r2SCAN+U gives GaCr2O6 [P42/mnm] a mean net atomic charge of Ga from Bader analysis of 2.05 e, a mean net atomic charge of Cr from Bader analysis of 2.15 e and a mean net atomic charge of O from Bader analysis of -1.06 e.
r2SCAN+rVV10 predicts that C6H8AgIN2 [P-1, triclinic] has an Ag 4d orbital occupancy per atom of 9.9, an occupied Ag 4d band centre relative to the VBM of -2.76 eV, a C 2p orbital occupancy per atom of 2.8, an occupied C 2p band centre relative to the VBM of -5.62 eV, a N 2p orbital occupancy per atom of 3.8 and an occupied N 2p band centre relative to the VBM of -4.95 eV.
r2SCAN+U+rVV10 predicts that VF3·2H2O [P21/c, monoclinic] has a mean net atomic charge of V from Bader analysis of 2.12 e, a mean net atomic charge of O from Bader analysis of -1.26 e, a mean net atomic charge of H from Bader analysis of 0.66 e and a mean net atomic charge of F from Bader analysis of -0.75 e.
r2SCAN gives La3Mg7Ga4 [C2/m] an ω_p of 2.44 eV, a √⟨v_F²⟩ of 3.68 ×10⁵ m/s, a bulk resistivity × electron mean free path of 33.1 ×10⁻¹⁶ Ω m², a minimum plasma energy ħω_p of 2.02 eV, a highest plasma frequency ω_p in any direction of 2.94 eV and a ρ_0λ along the best axis of 24.0 ×10⁻¹⁶ Ω m².
r2SCAN with spin–orbit coupling gives Al1 K1 Sb4 [Pnma, orthorhombic] a spin-orbit-induced spin splitting in the valence band of 0.00 meV, a spin-splitting coefficient α_VB of 0.00 eV Å, a magnitude of the conduction-band spin splitting of 0.00 meV and a coefficient α of the linear-in-k spin splitting in the conduction band of 0.00 eV Å.
r2SCAN+U shifted to the HSE06 gap predicts that Al2 Co1 La3 O9 [P-3m1, trigonal] has an optical absorption edge at 1 μm⁻¹ (direct transitions only) of 4.52 eV, a calculated absorption onset relative to the band gap of 0.13 eV, an optical absorption edge at 10 μm⁻¹ (direct transitions only) of 5.04 eV, an optical absorption coefficient for vertical transitions at a wavelength of 589 nm of 0.00 per μm and a photovoltaic efficiency limit of a 0.5 μm film from direct optical transitions of 0.0 %.
r2SCAN+rVV10 predicts that CdSn2O2IBr [Cm] has an E above hull of 81 meV/atom, a cohesive energy of 3.55 eV atom⁻¹, a volumetric mass density of 5.89 g/cc and a formation energy with SOC of -1.121 eV atom⁻¹.
r2SCAN gives F6 Li1 Rb2 Yb1 [Fm-3m, cubic] an average volume per atom of 15 Å3/atom.
r2SCAN predicts that Li2PbF6 [P-31m] has an effective mass of holes in the a–b plane of 13 mₑ and a hole effective mass along the c axis of 4.8 mₑ.
r2SCAN+rVV10 gives Ag1 Ba1 Pt1 Sb2 [P4/nmm, tetragonal] a Sb 5s orbital occupancy per atom of 1.7, a centre of gravity of the occupied Sb 5s states with respect to the Fermi energy of -9.51 eV, a Sb 5p orbital occupancy per atom of 3.9 and a centre of gravity of the occupied Sb 5p states with respect to the Fermi energy of -3.13 eV.
HSE06 gives KMgCl3·6H2O [C2/c, monoclinic] a calculated smallest direct gap of 6.76 eV and a calculated electronic band gap E_g with SOC included of 6.75 eV.
r2SCAN gives Sc6SnSi2Se3 [C2/m] a L* value of 70, a CIELAB red-green coordinate a* of 0.00, a yellowness (b*) of 4 and a CIELAB chroma C* of 4.